Calculated properties

According to MACE-MPA-0 (machine-learned potential), Al4NbW3 in Pm has a lowest optical phonon at the zone centre (negative if imaginary) of 65.36 cm⁻¹. According to DFT-PBEsol, AgAlHg2S4 in I-42m has a volume of 23.0 Å³ per atom. According to hybrid DFT (HSE06), As3Ge4Li4P in R3m has a mean electron mass of 0.31 electron masses. According to DFT (r2SCAN), ordered In0.75Ga0.25N in P-43m has a lowest optical phonon at the zone centre (negative if imaginary) of 121.1 cm⁻¹.